Computed values

[r2SCAN] Ga2Al2AsSb3 (Fmm2): volume = 28 Å³ per atom
[MACE-MPA-0 (machine-learned potential)] B8 BeSe: volume = 15 Å³ per atom
[HSEsol] La2Pt8NiPd (P6/mmm), +2% biaxial strain in the (10-10) plane, other dimensions held: calculated band gap = 0.0 eV
[PET-OMAD-S (machine-learned potential)] tantalum niobium molybdenum phosphide Ta2Nb2MoP5 (P-6m2), P-6m2 order with 20% unlike pairs: shear modulus (Hill average) = 107.4 GPa, Young's modulus (Hill average) = 271.2 GPa, elastic constant C11 = 259.6 GPa, elastic constant C12 = 115.2 GPa, elastic constant C13 = 158.6 GPa, elastic constant C33 = 388.1 GPa
[MACE-MPA-0 (machine-learned potential)] barium gold bismuth sulfide BaAuBiS3 (P2_1/m): volume = 26 Å³ per atom
[HSE06] Zn7S3Se4 (Imm2), -1% biaxial strain in the (001) plane: calculated smallest direct gap = 2.576 eV
[MACE-MPA-0 (machine-learned potential)] tungsten nickel gallium sulfide W4NiGaS8 (F-43m): shear modulus (Hill average) = 62.81 GPa, Young's modulus (Hill average) = 165.7 GPa, elastic constant C11 = 230.5 GPa, elastic constant C12 = 113.5 GPa, elastic constant C44 = 65.86 GPa, Poisson's ratio (Hill average) = 0.319
[LDA] Y2Ag2Al3 (C2/m): calculated band gap = 0.0 eV
[r2SCAN] Sr4As2ClBr (P-1), at 6 GPa: hole mass (harmonic mean over directions) = 0.295 m_e
[MACE-MPA-0 (machine-learned potential)] titanium molybdenum nitride Ti4MoN5 (I4/mmm) (remark: without LO-TO splitting): top optical phonon = 507 cm⁻¹
[HISS] TiV2Cr intermetallic (Fm-3m): volume = 13 Å³ per atom
[r2SCAN] indium scandium nitride InSc3N4 (R3m): calculated smallest direct gap = 2.164 eV
[vdW-DF2] molybdenum vanadium sulfide Mo3VS8 (P-6m2), +0.75% biaxial strain in the (0001) plane: volume = 20 Å³ per atom
[HSE06@PBE] cadmium magnesium selenide CdMgSe2 (P3m1), +1.2% shear strain between [11-20] and [1-100]: calculated smallest direct gap = 2.063 eV
[PBEsol] Cu2SrSe2 (P-3m1): density = 6.072 g/cm³, mean distance to the nearest neighbour = 2.584 Å, lattice constant a = 4.116 Å, lattice constant c = 6.945 Å, mean distance from the Cu site to its 4 nearest neighbours = 2.474 Å
[AM05] cadmium zirconium oxide CdZr3O (Cmcm): density of states within about 0.2 eV of the Fermi level = 0.683 states/eV per atom
[LDA] Hf7Mo (P4/mmm): volume = 20 Å³ per atom
[rev-vdW-DF2] SnP2O6F2 (P-3) (remark: doubtful): hole mass (harmonic mean over directions) = 3.655 m_e
[PBEsol] Zr2Nb2Cr6CoNi (P2/m): energy of formation = -0.1 eV per atom
[WC] PbMnZnF6 (P312): largest spin moment on one atom = 4.438 μB, magnetocrystalline anisotropy (positive for an easy axis) = -0.008 meV/atom, magnetocrystalline anisotropy per volume (positive for an easy axis) = -0.084 MJ/m³, orbital moment of the most magnetic element = 0.004 μB
[WC] RhCu intermetallic (P3m1), at 2 GPa: density of states within about 0.2 eV of the Fermi level = 1.060 states/eV per atom, mean Fermi velocity = 3.355 10⁵ m/s
[MS0] nickel iron oxide NiFe3O6 (Cmmm): density of states within about 0.2 eV of the Fermi level = 0.160 states/eV per atom, spin polarisation near the Fermi level = -15.65 %, largest spin moment on one atom = 4.025 μB
[LDA] cesium osmium bromide CsOsBr6 (R-3m), at 4 GPa: calculated band gap = 0.0 eV
[r2SCAN] Cd2Y3 intermetallic (P4/mmm), at 6 GPa: calculated band gap = 0.0 eV
[PBEsol] Ag9Au intermetallic (Pmmm): shear modulus (Hill average) = 39.46 GPa, Young's modulus (Hill average) = 107.0 GPa, Poisson's ratio (Hill average) = 0.356, longitudinal speed of sound in a polycrystal = 3.898 km/s, transverse speed of sound in a polycrystal = 1.843 km/s, elastic Debye temperature = 241.6 K
[HSE06] BaMgAgGa intermetallic (R3m), at 6 GPa: calculated band gap = 0.0 eV
[SevenNet-l3i5 (machine-learned potential)] Cd2Zn2S3Te (R3m): lowest optical phonon at the zone centre (negative if imaginary) = 25.98 cm⁻¹
[PBEsol] BaCdAsF (P4/nmm) (remark: doubtful): static permittivity = 19
[WC] LaYSbBi (R3m), -2% uniaxial strain along [11-20]: density of states within about 0.2 eV of the Fermi level = 0.162 states/eV per atom, mean Fermi velocity = 6.006 10⁵ m/s
[PBEsol] PbCd3SeTe3 (Pmm2), +1% biaxial strain in the (001) plane (remark: doubtful): hole mass (harmonic mean over directions) = 0.765 m_e
[HSE06] B2 NiMn (Pm-3m), -2% uniaxial strain along [001]: density of states within about 0.2 eV of the Fermi level = 0.132 states/eV per atom, spin polarisation near the Fermi level = 100 %, largest spin moment on one atom = 4.067 μB, uniaxial stress, positive in tension = -3.027 GPa
[HSE06+D3] S (P2_1/c), -3.6% uniaxial strain along [001]: calculated smallest direct gap = 3.581 eV, energy relative to the unstrained cell = 0.977 meV/atom, uniaxial stress, positive in tension = -0.263 GPa